Computed values

According to one-shot HSE06 on r2SCAN+rVV10 orbitals and geometries, a substrate-free HfO2 film with a thickness of 8 cation layers, cut parallel to the (011) plane of the polar Pca21 crystal (polar axis c, with 3 H2O taken up on each face per 37 Å² cell) (remark: not checked against measurements; includes the effect of the field from its faces' net charge) has a slab energy in excess of the bulk crystal and free H2O at 0 K, divided by the total area of both surfaces of 0.089 J/m2 and a relative energy ΔE taking the bulk m-phase (P21/c) and isolated H2O at 0 K as zero of 97.6 meV per cation.
At the PBEsol on r2SCAN+rVV10 geometries level, a substrate-free ZrO2 film with a thickness of 8 cation layers, cut parallel to the (101) plane of the polar Pca21 crystal (polar axis c, at +3% biaxial strain, bare) (remark: not checked against measurements; includes the effect of the field from its faces' net charge; it may have no barrier to the lower form; only metastable) shows a (E_slab − N·E_bulk)/(2A), with E_bulk at the same strain as the slab of 1.512 J/m2 and an energy difference ΔE relative to the undeformed monoclinic (P21/c) bulk crystal of 584.7 meV per cation.